Relaxed structures from a DFT study of N2H4 adsorbed on Ru(10-15) precovered with 2.4 Me-amd per nm²

They can include metastable forms and reference structures, such as a clean host or a free molecule. Learned potentials proposed many of the starting structures, and made any amorphous part.

A slab (C16H40N10Ru100), relaxed in rev-vdW-DF2 with the first 50 atoms held:
166
Lattice="14.2115 0 0 -6.4626 11.9131 0 0 0 25" pbc="T T F"
Ru 7.378 0.919 6
Ru 6.086 3.301 6
Ru 4.793 5.684 6
Ru 3.501 8.067 6
Ru 2.208 10.449 6
Ru 0.273 0.148 6.134
Ru -1.02 2.53 6.134
Ru -2.312 4.913 6.134
Ru -3.605 7.296 6.134
Ru -4.897 9.678 6.134
Ru 4.793 1.058 6.803
Ru 3.501 3.441 6.803
Ru 2.208 5.824 6.803
Ru 0.916 8.206 6.803
Ru -0.377 10.589 6.803
Ru 11.899 0.287 6.937
Ru 10.607 2.67 6.937
Ru 9.314 5.053 6.937
Ru 8.022 7.435 6.937
Ru 6.729 9.818 6.937
Ru 2.208 1.198 7.607
Ru 0.916 3.581 7.607
Ru -0.377 5.963 7.607
Ru -1.669 8.346 7.607
Ru -2.962 10.729 7.607
Ru 9.314 0.427 7.741
Ru 8.022 2.81 7.741
Ru 6.729 5.192 7.741
Ru 5.437 7.575 7.741
Ru 4.144 9.957 7.741
Ru -0.377 1.338 8.411
Ru -1.669 3.72 8.411
Ru -2.962 6.103 8.411
Ru -4.254 8.485 8.411
Ru -5.547 10.868 8.411
Ru 6.729 0.567 8.544
Ru 5.437 2.949 8.544
Ru 4.144 5.332 8.544
Ru 2.852 7.714 8.544
Ru 1.559 10.097 8.544
Ru 11.25 1.477 9.214
Ru 9.957 3.86 9.214
Ru 8.665 6.242 9.214
Ru 7.372 8.625 9.214
Ru 6.08 11.008 9.214
Ru 4.144 0.706 9.348
Ru 2.852 3.089 9.348
Ru 1.559 5.471 9.348
Ru 0.267 7.854 9.348
Ru -1.026 10.237 9.348
Ru 8.664 1.617 10.021
Ru 7.379 3.999 10.011
Ru 6.08 6.387 10.016
Ru 4.794 8.762 10.012
Ru 3.493 11.15 10.019
Ru 1.572 0.848 10.121
Ru 0.276 3.23 10.118
Ru -1.013 5.612 10.123
Ru -2.303 7.998 10.12
Ru -3.6 10.384 10.119
Ru 6.089 1.749 10.786
Ru 4.779 4.142 10.768
Ru 3.489 6.531 10.793
Ru 2.212 8.912 10.768
Ru 0.902 11.283 10.79
Ru 11.89 3.354 10.943
Ru 10.592 5.755 10.94
Ru 9.309 8.137 10.942
Ru 13.175 0.98 10.957
Ru 8.003 10.525 10.954
Ru 3.485 1.878 11.639
Ru 2.182 4.266 11.644
Ru -0.392 9.043 11.643
Ru -1.683 11.418 11.649
Ru 10.573 1.119 11.727
Ru 9.297 3.499 11.727
Ru 8.028 5.904 11.678
Ru 0.891 6.65 11.652
Ru 6.729 8.274 11.711
Ru 5.41 10.642 11.699
Ru 0.879 2.004 12.345
Ru -0.421 4.399 12.349
Ru -1.702 6.778 12.335
Ru -2.988 9.166 12.323
Ru -4.292 11.564 12.337
Ru 7.973 1.204 12.474
Ru 6.684 3.653 12.482
Ru 5.394 5.995 12.511
Ru 4.064 8.395 12.475
Ru 2.753 10.756 12.486
Ru 12.634 2.207 13.136
Ru 11.283 4.588 13.081
Ru 7.356 11.728 13.143
Ru 2.883 6.202 13.22
Ru 9.995 6.993 13.152
Ru 8.783 9.366 13.154
Ru 5.47 1.439 13.282
Ru 4.07 3.753 13.279
Ru 1.6 8.559 13.29
Ru 0.283 10.903 13.317
N 7.055 4.506 14.437
N 6.435 5.844 14.445
H 7.197 6.546 14.456
H 8.068 4.594 14.592
H 6.544 9.287 14.699
N 6.12 11.337 14.78
H 4.819 9.646 14.88
N 11.994 1.659 14.992
N -0.561 10.114 15.046
H -2.006 11.637 15.007
H -2.682 10.009 15.141
H 6.617 3.908 15.152
N 9.59 7.054 15.2
N 0.91 8.317 15.189
N 9.041 9.308 15.219
C 5.836 9.962 15.193
H 7.651 1.001 15.328
N 5.761 1.887 15.31
N 3.96 3.349 15.306
H 2.074 4.24 15.256
H 10.131 5.049 15.254
H 5.839 5.946 15.277
H -5.062 11.397 15.303
C 11.845 0.378 15.362
H 11.842 3.662 15.525
C -1.85 10.657 15.473
H 10.286 2.78 15.608
C -0.208 8.942 15.593
H 0.802 6.252 15.722
H 2.433 6.975 15.654
C 11.373 2.701 15.796
C 1.385 7.163 15.946
C 9.286 8.175 15.883
H 3.672 11.146 15.944
C 4.814 2.566 15.983
C 2.766 3.831 16.003
C 9.887 5.851 15.969
C -5.207 10.553 15.993
C 6.875 1.291 16.052
H -2.112 8.14 16.101
H 5.925 9.833 16.289
C 4.342 11.903 16.386
H 2.24 3.013 16.527
H 8.036 10.711 16.495
H 6.586 0.375 16.596
H 9.031 5.501 16.584
H 10.758 5.973 16.639
C -1.134 8.287 16.59
H -1.906 10.779 16.573
H 10.188 0.84 16.691
H 2.999 4.627 16.736
H 7.324 2.002 16.773
H -4.407 10.586 16.754
H 11.544 2.549 16.878
H -0.773 7.308 16.914
H 1.374 7.343 17.037
H 4.792 11.457 17.288
C 9.234 8.155 17.395
C 4.657 2.417 17.478
H -1.299 8.914 17.481
H 3.793 1.765 17.692
H 8.885 7.185 17.769
H -3.979 8.329 17.834
H 8.562 8.929 17.779
H 5.536 1.963 17.945
H 4.456 3.382 17.965

A slab (C16H40N10Ru100), relaxed in rev-vdW-DF2 with the first 50 atoms held:
166
Lattice="14.2115 0 0 -6.4626 11.9131 0 0 0 25" pbc="T T F"
Ru 7.378 0.919 6
Ru 6.086 3.301 6
Ru 4.793 5.684 6
Ru 3.501 8.067 6
Ru 2.208 10.449 6
Ru 0.273 0.148 6.134
Ru -1.02 2.53 6.134
Ru -2.312 4.913 6.134
Ru -3.605 7.296 6.134
Ru -4.897 9.678 6.134
Ru 4.793 1.058 6.803
Ru 3.501 3.441 6.803
Ru 2.208 5.824 6.803
Ru 0.916 8.206 6.803
Ru -0.377 10.589 6.803
Ru 11.899 0.287 6.937
Ru 10.607 2.67 6.937
Ru 9.314 5.053 6.937
Ru 8.022 7.435 6.937
Ru 6.729 9.818 6.937
Ru 2.208 1.198 7.607
Ru 0.916 3.581 7.607
Ru -0.377 5.963 7.607
Ru -1.669 8.346 7.607
Ru -2.962 10.729 7.607
Ru 9.314 0.427 7.741
Ru 8.022 2.81 7.741
Ru 6.729 5.192 7.741
Ru 5.437 7.575 7.741
Ru 4.144 9.957 7.741
Ru -0.377 1.338 8.411
Ru -1.669 3.72 8.411
Ru -2.962 6.103 8.411
Ru -4.254 8.485 8.411
Ru -5.547 10.868 8.411
Ru 6.729 0.567 8.544
Ru 5.437 2.949 8.544
Ru 4.144 5.332 8.544
Ru 2.852 7.714 8.544
Ru 1.559 10.097 8.544
Ru 11.25 1.477 9.214
Ru 9.957 3.86 9.214
Ru 8.665 6.242 9.214
Ru 7.372 8.625 9.214
Ru 6.08 11.008 9.214
Ru 4.144 0.706 9.348
Ru 2.852 3.089 9.348
Ru 1.559 5.471 9.348
Ru 0.267 7.854 9.348
Ru -1.026 10.237 9.348
Ru 8.669 1.625 10.015
Ru 7.379 3.996 10.016
Ru 6.073 6.388 10.015
Ru 4.793 8.771 10.022
Ru 3.502 11.149 10.01
Ru 1.569 0.857 10.112
Ru 0.269 3.237 10.117
Ru -1.024 5.61 10.112
Ru -2.311 7.999 10.114
Ru -3.599 10.381 10.118
Ru 6.096 1.754 10.78
Ru 4.781 4.137 10.784
Ru 3.495 6.521 10.788
Ru 2.206 8.915 10.787
Ru 0.916 11.296 10.791
Ru 13.185 0.98 10.941
Ru 11.895 3.359 10.949
Ru 10.6 5.747 10.942
Ru 9.303 8.126 10.931
Ru 8.006 10.515 10.938
Ru 3.485 1.896 11.639
Ru 2.188 4.261 11.643
Ru 0.887 6.636 11.603
Ru -0.418 9.046 11.646
Ru -1.699 11.423 11.643
Ru 10.583 1.106 11.719
Ru 9.309 3.511 11.726
Ru 8.025 5.891 11.68
Ru 6.715 8.269 11.715
Ru 5.426 10.66 11.717
Ru 0.872 2.042 12.336
Ru -0.408 4.406 12.338
Ru -1.691 6.8 12.322
Ru -3.01 9.174 12.338
Ru -4.281 11.558 12.329
Ru 7.972 1.23 12.477
Ru 6.688 3.639 12.501
Ru 5.382 5.971 12.503
Ru 4.105 8.398 12.548
Ru 2.791 10.792 12.468
Ru 12.568 2.155 13.135
Ru 10.003 6.963 13.129
Ru 8.708 9.355 13.078
Ru 7.479 11.792 13.149
Ru 11.324 4.644 13.161
Ru 2.794 6.187 13.246
Ru 1.523 8.591 13.233
Ru 0.315 10.953 13.219
Ru 5.445 1.373 13.273
Ru 4.101 3.745 13.298
H 7.225 6.521 14.276
N 6.446 5.855 14.427
N 7.03 4.506 14.487
H 10.018 2.169 14.647
H 6.256 9.368 14.621
H 8.026 4.57 14.748
N 4.331 8.574 14.678
N 2.309 7.468 14.91
N 11.966 1.497 14.996
H 5.015 10.533 15.085
N 13.799 0.093 15.199
H 6.485 3.955 15.163
H -0.877 4.053 15.224
N -2.718 5.051 15.209
H 0.662 6.24 15.23
N 9.869 6.716 15.183
H 8.485 8.286 15.221
C 5.332 9.48 15.208
N 5.348 1.451 15.327
H 5.947 6.081 15.299
N 4.249 3.505 15.377
C 3.25 8.347 15.406
H -5.091 10.95 15.437
C 10.621 1.802 15.489
H 0.295 11.828 15.499
H 3.61 5.468 15.658
C 12.78 0.752 15.762
C 1.232 6.994 15.79
H 10.12 0.897 15.88
C -1.574 4.501 15.945
C 10.726 5.931 15.862
C 9.08 7.684 15.937
C 4.645 2.374 15.995
C 5.905 0.324 16.075
H 0.53 7.8 16.068
C -5.867 11.406 16.068
C 3.6 4.518 16.21
H -1.293 11.423 16.206
H 10.614 2.582 16.273
H 5.554 9.284 16.275
H 2.541 4.274 16.412
H -1.039 5.286 16.506
H -4.504 8.389 16.512
H 8.36 7.208 16.635
H 1.086 0.249 16.711
H -1.864 3.707 16.656
H 1.632 6.53 16.709
C 3.044 9.009 16.743
H 3.325 10.071 16.687
H 7.921 10.62 16.722
H 6.298 0.62 17.064
H 2 8.947 17.066
H 4.114 4.666 17.18
C 12.563 0.649 17.253
C 4.249 2.125 17.436
C 10.855 6.088 17.361
H 3.67 8.54 17.521
H 4.188 1.05 17.64
H 11.725 1.266 17.59
H 3.266 2.565 17.646
H -2.662 6.909 17.609
H 5.908 11.52 17.558
H 13.467 0.975 17.79
H 11.235 5.175 17.833
H 9.889 6.333 17.82
H 4.966 2.561 18.151

A slab (C16H40N10Ru100), relaxed in rev-vdW-DF2 with the first 50 atoms held:
166
Lattice="14.2115 0 0 -6.4626 11.9131 0 0 0 25" pbc="T T F"
Ru 7.378 0.919 6
Ru 6.086 3.301 6
Ru 4.793 5.684 6
Ru 3.501 8.067 6
Ru 2.208 10.449 6
Ru 0.273 0.148 6.134
Ru -1.02 2.53 6.134
Ru -2.312 4.913 6.134
Ru -3.605 7.296 6.134
Ru -4.897 9.678 6.134
Ru 4.793 1.058 6.803
Ru 3.501 3.441 6.803
Ru 2.208 5.824 6.803
Ru 0.916 8.206 6.803
Ru -0.377 10.589 6.803
Ru 11.899 0.287 6.937
Ru 10.607 2.67 6.937
Ru 9.314 5.053 6.937
Ru 8.022 7.435 6.937
Ru 6.729 9.818 6.937
Ru 2.208 1.198 7.607
Ru 0.916 3.581 7.607
Ru -0.377 5.963 7.607
Ru -1.669 8.346 7.607
Ru -2.962 10.729 7.607
Ru 9.314 0.427 7.741
Ru 8.022 2.81 7.741
Ru 6.729 5.192 7.741
Ru 5.437 7.575 7.741
Ru 4.144 9.957 7.741
Ru -0.377 1.338 8.411
Ru -1.669 3.72 8.411
Ru -2.962 6.103 8.411
Ru -4.254 8.485 8.411
Ru -5.547 10.868 8.411
Ru 6.729 0.567 8.544
Ru 5.437 2.949 8.544
Ru 4.144 5.332 8.544
Ru 2.852 7.714 8.544
Ru 1.559 10.097 8.544
Ru 11.25 1.477 9.214
Ru 9.957 3.86 9.214
Ru 8.665 6.242 9.214
Ru 7.372 8.625 9.214
Ru 6.08 11.008 9.214
Ru 4.144 0.706 9.348
Ru 2.852 3.089 9.348
Ru 1.559 5.471 9.348
Ru 0.267 7.854 9.348
Ru -1.026 10.237 9.348
Ru 8.67 1.621 10.02
Ru 7.377 4.002 10.014
Ru 6.091 6.383 10.013
Ru 4.786 8.767 10.015
Ru 3.493 11.15 10.02
Ru 1.57 0.852 10.124
Ru 0.278 3.23 10.126
Ru -1.011 5.615 10.125
Ru -2.309 7.999 10.126
Ru -3.597 10.379 10.125
Ru 6.083 1.762 10.759
Ru 4.787 4.141 10.783
Ru 3.504 6.529 10.767
Ru 2.194 8.904 10.767
Ru 0.908 11.293 10.78
Ru 13.181 0.971 10.928
Ru 11.88 3.361 10.935
Ru 10.597 5.757 10.92
Ru 9.294 8.145 10.955
Ru 8.006 10.508 10.955
Ru 0.908 6.657 11.642
Ru 10.572 1.111 11.739
Ru 3.478 1.881 11.656
Ru 9.283 3.505 11.74
Ru 2.181 4.279 11.653
Ru 8.011 5.89 11.723
Ru 6.702 8.264 11.701
Ru -0.389 9.034 11.652
Ru 5.402 10.64 11.724
Ru -1.684 11.41 11.655
Ru 0.868 2.005 12.341
Ru -1.708 6.796 12.318
Ru -2.999 9.179 12.342
Ru -4.294 11.537 12.347
Ru -0.429 4.396 12.396
Ru 7.965 1.261 12.467
Ru 6.667 3.609 12.478
Ru 5.389 6.003 12.464
Ru 4.058 8.403 12.471
Ru 2.787 10.743 12.469
Ru 12.54 2.152 13.078
Ru 11.192 4.58 13.119
Ru 7.455 11.739 13.12
Ru 4.194 3.82 13.21
Ru 10.085 6.979 13.151
Ru 8.647 9.353 13.151
Ru 5.429 1.411 13.279
Ru 2.934 6.192 13.293
Ru 1.57 8.511 13.301
Ru 0.31 10.995 13.297
N -0.019 4.775 14.516
H 0.421 5.707 14.547
H 7.914 6.962 14.749
H 1.737 3.927 14.832
N 7.425 9.005 14.804
H 6.185 7.274 14.939
N 6.694 11.207 14.93
H 10.521 2.513 14.993
H -0.924 4.852 15
H -0.795 8.706 14.987
H 0.485 2.93 15.051
N 10.693 4.589 15.118
N 10.405 6.885 15.201
C 7.193 7.624 15.238
N 1.122 7.911 15.222
H 11.275 0.232 15.308
N 5.317 1.05 15.287
H 12.704 1.308 15.26
H 3.381 1.819 15.322
N 0.818 3.876 15.312
H -3.413 8.934 15.305
C 6.608 9.93 15.33
H 2.476 10.468 15.28
N 0.665 11.516 15.279
N 2.889 6.41 15.353
H 4.567 5.182 15.549
C 12.342 0.307 15.584
C 10.41 3.3 15.751
C 10.456 5.707 15.83
C -0.157 8.331 15.799
H 4.845 8.816 15.78
C 6.294 0.413 15.947
C 4.206 1.646 16.028
C 1.928 7.122 15.959
C -3.718 8.122 15.981
C 1.893 11.107 15.957
H 9.367 3.248 16.117
H 8.978 0.069 16.225
C 3.819 5.662 16.198
H -0.68 7.481 16.276
H 7.299 7.513 16.334
C 5.538 9.5 16.305
H 9.522 8.416 16.413
H 4.479 2.616 16.482
H -0.052 9.142 16.542
H 11.093 3.084 16.594
H 12.449 0.29 16.685
H 4.952 10.342 16.682
H 3.831 0.972 16.817
H 3.302 4.877 16.778
H -2.973 8.046 16.791
H 4.36 6.32 16.904
H 1.695 10.53 16.881
H 5.956 8.953 17.163
C 10.224 5.594 17.317
C 6.5 0.633 17.427
C 1.729 6.994 17.448
H 9.331 4.976 17.505
H 7.498 1.064 17.602
H 1.34 5.991 17.696
H 5.759 1.317 17.849
H 11.067 5.095 17.822
H 10.061 6.568 17.786
H 1.033 7.744 17.836
H 2.686 7.108 17.978
H -0.004 11.598 17.986

A slab (C16H40N10Ru100), relaxed in rev-vdW-DF2 with the first 50 atoms held:
166
Lattice="14.2115 0 0 -6.4626 11.9131 0 0 0 25" pbc="T T F"
Ru 7.378 0.919 6
Ru 6.086 3.301 6
Ru 4.793 5.684 6
Ru 3.501 8.067 6
Ru 2.208 10.449 6
Ru 0.273 0.148 6.134
Ru -1.02 2.53 6.134
Ru -2.312 4.913 6.134
Ru -3.605 7.296 6.134
Ru -4.897 9.678 6.134
Ru 4.793 1.058 6.803
Ru 3.501 3.441 6.803
Ru 2.208 5.824 6.803
Ru 0.916 8.206 6.803
Ru -0.377 10.589 6.803
Ru 11.899 0.287 6.937
Ru 10.607 2.67 6.937
Ru 9.314 5.053 6.937
Ru 8.022 7.435 6.937
Ru 6.729 9.818 6.937
Ru 2.208 1.198 7.607
Ru 0.916 3.581 7.607
Ru -0.377 5.963 7.607
Ru -1.669 8.346 7.607
Ru -2.962 10.729 7.607
Ru 9.314 0.427 7.741
Ru 8.022 2.81 7.741
Ru 6.729 5.192 7.741
Ru 5.437 7.575 7.741
Ru 4.144 9.957 7.741
Ru -0.377 1.338 8.411
Ru -1.669 3.72 8.411
Ru -2.962 6.103 8.411
Ru -4.254 8.485 8.411
Ru -5.547 10.868 8.411
Ru 6.729 0.567 8.544
Ru 5.437 2.949 8.544
Ru 4.144 5.332 8.544
Ru 2.852 7.714 8.544
Ru 1.559 10.097 8.544
Ru 11.25 1.477 9.214
Ru 9.957 3.86 9.214
Ru 8.665 6.242 9.214
Ru 7.372 8.625 9.214
Ru 6.08 11.008 9.214
Ru 4.144 0.706 9.348
Ru 2.852 3.089 9.348
Ru 1.559 5.471 9.348
Ru 0.267 7.854 9.348
Ru -1.026 10.237 9.348
Ru 8.669 1.616 10.024
Ru 7.376 3.997 10.01
Ru 6.076 6.385 10.009
Ru 4.79 8.772 10.015
Ru 3.5 11.15 10.027
Ru 1.568 0.847 10.116
Ru 0.275 3.238 10.118
Ru -1.014 5.614 10.119
Ru -2.306 8.003 10.117
Ru -3.601 10.387 10.123
Ru 6.09 1.747 10.789
Ru 4.778 4.139 10.769
Ru 3.487 6.535 10.789
Ru 2.212 8.912 10.772
Ru 0.905 11.283 10.79
Ru 13.179 0.98 10.942
Ru 11.888 3.353 10.94
Ru 10.595 5.754 10.933
Ru 9.305 8.13 10.947
Ru 8.013 10.5 10.952
Ru 3.483 1.882 11.639
Ru 2.185 4.272 11.641
Ru 0.892 6.654 11.649
Ru -0.397 9.043 11.646
Ru 10.58 1.11 11.74
Ru 9.297 3.503 11.725
Ru 8.028 5.898 11.666
Ru 6.709 8.266 11.699
Ru 5.426 10.649 11.729
Ru -1.687 11.42 11.651
Ru 0.893 2.043 12.322
Ru -0.43 4.4 12.347
Ru -1.698 6.783 12.332
Ru -3.018 9.174 12.337
Ru -4.291 11.55 12.336
Ru 7.978 1.205 12.473
Ru 6.689 3.65 12.486
Ru 5.391 5.99 12.502
Ru 4.064 8.398 12.481
Ru 2.758 10.754 12.494
Ru 12.604 2.195 13.136
Ru 11.287 4.588 13.079
Ru 10.035 6.992 13.142
Ru 8.696 9.302 13.15
Ru 2.882 6.205 13.219
Ru 7.465 11.801 13.153
Ru 5.47 1.441 13.282
Ru 4.078 3.751 13.278
Ru 1.587 8.559 13.294
Ru 0.269 10.906 13.312
N 7.134 4.576 14.407
H 8.137 4.825 14.409
N 6.345 5.823 14.451
H 6.976 6.623 14.617
H 6.229 9.696 14.742
H 10.353 2.498 15.015
N 8.023 8.641 15.004
H -2.031 11.662 15.002
N 12.29 1.737 15.112
N -0.581 10.147 15.051
N -0.085 0.332 15.178
H 6.892 3.974 15.207
H 5.644 5.744 15.198
N 9.598 6.936 15.163
N 0.912 8.369 15.209
H -2.701 10.042 15.239
H 7.584 0.79 15.304
N 5.812 1.903 15.303
N 4.065 3.433 15.323
H 2.152 4.267 15.333
H -4.75 11.188 15.256
H 11.046 5.439 15.375
C -1.855 10.705 15.508
C -0.187 9.008 15.638
C 6.775 9.193 15.551
H 2.474 7.076 15.679
C 8.674 7.72 15.741
C 13.229 1.09 15.818
C 11.091 2.23 15.786
H 0.861 6.333 15.85
H 6.115 8.4 15.95
C -5.337 11.856 15.898
C 6.917 1.276 16.031
C 4.949 2.669 15.988
C 10.307 5.972 16.001
C 1.437 7.264 16.005
H 1.751 0.825 16.136
C 2.92 3.972 16.06
H 10.637 1.454 16.43
H 11.291 3.13 16.397
H 9.631 5.216 16.446
H -2.079 8.401 16.433
H 6.951 9.932 16.351
H 7.519 2.014 16.598
H -1.868 10.878 16.602
H 6.574 0.497 16.735
H 2.472 3.219 16.734
H 3.183 4.864 16.661
H -3.342 6.453 16.821
C -1.026 8.423 16.75
H -5.554 11.32 16.841
H -0.727 7.4 16.995
H 1.464 7.499 17.085
C 8.351 7.536 17.207
C 13.317 1.243 17.318
H 7.769 6.613 17.382
C 4.936 2.645 17.5
H 0.075 1.691 17.59
H 7.774 8.376 17.605
H 12.525 1.886 17.712
H -0.973 9.032 17.668
H 13.259 0.268 17.827
H 9.273 7.443 17.796
H 4.318 1.803 17.861
H 5.942 2.5 17.911
H 4.519 3.567 17.921
